First-principles data

non-crystalline SiO2 bearing 4.1 surface OH groups per nm², reaction O-H* + O-La(C5H5)2* → (O)2La(C5H5)* + CpH (later ligand exchange; following O-H* + LaCp3 → O-La(C5H5)2* + CpH; the grafted La is bonded to one O and two OH of the surface), A_cell = 1.45 nm² | r2SCAN+rVV10 (remark: one patch of a glass that a learned potential made) | H-C distance at the transition state (a bond that the reaction forms) 1.43 Å | La-O distance at the transition state (a bond that the reaction forms) 2.41 Å | O-H distance at the transition state (a bond that the reaction breaks) 1.21 Å | La-C distance at the transition state (a bond that the reaction breaks, shortest of 5) 3.24 Å | La-C distance at the transition state (a bond that the reaction breaks, longest of 5) 4.19 Å | lower bound on the transition state's imaginary frequency 953 cm-1